Simulation summary

GGA-PBEsol predicts that Sn₃Se₄ (C2/m) has an elastic Debye temperature of 170.7 K. GGA-PBEsol predicts that ScCd3AlO6 (R3m) has an elastic Debye temperature of 315.2 K.